Computed values

Formula	Case	Method	Remark	Vacancy-mechanism activation energy referenced to W self-diffusion, ΔE_m − E_b with E_b positive for attraction [eV]
amorphous Ni₅₅W₄₅ with one W atom replaced by Sn	mean across local environments, one per site	r2SCAN meta-GGA	this method missed its lab check; a learned potential made the glass; only 1 site gave a value; sites were chosen for an easy hop of the host's atom	-1.44
amorphous WSi₂ with one W atom replaced by Ge	mean across local environments, one per site	PBEsol on r2SCAN geometries	not checked against measurements; a learned potential made the glass; other atoms move most in some hops; some hops differ from the host atom's; only 2 sites gave a value; sites were chosen for an easy hop of the host's atom	-1.66
B on W's site in amorphous WN	mean over sites	PBEsol on r2SCAN geometries	not checked against measurements; a learned potential made the glass; some hops differ from the host atom's; only 1 site gave a value; sites were chosen for an easy hop of the host's atom	0.99